Q: What does rev-vdW-DF2 give for Al(CH3CH(CH2)CH3)2 adsorbed on Al/Cu-terminated η2-CuAl(001) (axes b < c < a)?
A: The Δφ on adsorption at 1.23 nm² per adsorbate is -0.21 eV and the maximum harmonic vibrational wavenumber of the adsorbate is 2999 cm^-1.

Task: estimate the rev-vdW-DF2 result for adsorbed AlI₂ on Al-terminated NiAl(100) (remark: an adsorbate has partly split; some starts fell apart, so it may be short-lived).
Answer: Δφ on adsorption at 1.0 nm² per adsorbate 0.15 eV and maximum harmonic vibrational wavenumber of the adsorbate 245 cm^-1